Calculated properties

Calculations on ordered Hf0.75Ti0.25O2 [Immm] (ε_[100] = +3%, uniaxial) with PBEsol yield a longest Ti bond length in the first coordination shell of 1.996 angstrom and a mean lateral strain ε_lat of -0.964 %.
Calculations on Ti4CoAl7 [Imm2] with PBE yield a longest Ti bond length in the first coordination shell of 3.025 angstrom.
Calculations on Li4TiO4 [Cmcm] (+1% uniaxial strain along [001]) with PBE yield a longest Ti bond length in the first coordination shell of 1.843 angstrom and a mean lateral strain ε_lat of -0.296 %.
With r²SCAN, we obtain for TiPtSi [Pnma] a longest Ti bond length in the first coordination shell of 3.368 angstrom.
With PBEsol, we obtain for Ba2TiPbO6 [Amm2] ((100) biaxial strain, ε = +2.4%) a longest Ti bond length in the first coordination shell of 1.907 angstrom and a lattice strain Δd/d0 of the (100) planes of -1.647 %.
With PBEsol, we obtain for Pb2HfTiO6 [Pmm2] (ε_[010] = +1%, uniaxial) a longest Ti bond length in the first coordination shell of 2.030 angstrom and a mean lateral strain ε_lat of -0.317 %.
Calculations on ZrTiO4 [Cm] (-2.4% biaxial strain in the (010) plane) with PBEsol yield a longest Ti bond length in the first coordination shell of 2.092 angstrom and a lattice strain Δd/d0 of the (010) planes of 1.886 %.
Calculations on TiPdGe2 [Pmn21] with PBEsol yield a longest Ti bond length in the first coordination shell of 2.672 angstrom.
Calculations on Pb2HfTiS6 [Pmm2] (at 2 GPa) with PBE yield a longest Ti bond length in the first coordination shell of 2.480 angstrom and a ΔV/V0 of -7.575 %.
With r²SCAN, we obtain for Pb3HfTi2O9 [Cmmm] (under 2 GPa pressure) a longest Ti bond length in the first coordination shell of 2.005 angstrom and a ΔV/V0 of -1.090 %.
Calculations on TiIrCo2Si4 [Pm] (at 4 GPa) with PBEsol yield a longest Ti bond length in the first coordination shell of 2.775 angstrom and a ΔV/V0 of -1.957 %.
With PBE, we obtain for TiGeO4 [Cmmm] ((001) biaxial strain, ε = +0.8%) a longest Ti bond length in the first coordination shell of 2.034 angstrom and a lattice strain Δd/d0 of the (001) planes of -0.446 %.
With r²SCAN, we obtain for Ti2PtPdSi2 [Pmn2_1] (ε_[001] = +2.4%, uniaxial) a longest Ti bond length in the first coordination shell of 3.371 angstrom and a mean lateral strain ε_lat of -0.697 %.
Calculations on ordered TiGe0.5Si1.5 [C222] (ε_[001] = -0.75%, uniaxial) with r²SCAN yield a longest Ti bond length in the first coordination shell of 2.815 angstrom and a mean lateral strain ε_lat of 0.137 %.
With r²SCAN, we obtain for ordered Zr0.25Ti0.75Si [Pm] ((001) biaxial strain, ε = -1%) a longest Ti bond length in the first coordination shell of 2.857 angstrom and a lattice strain Δd/d0 of the (001) planes of 0.870 %.
With PBEsol, we obtain for Ti3NiSi4 [Pm] ((001) biaxial strain, ε = +2%) a longest Ti bond length in the first coordination shell of 2.844 angstrom and a lattice strain Δd/d0 of the (001) planes of -3.354 %.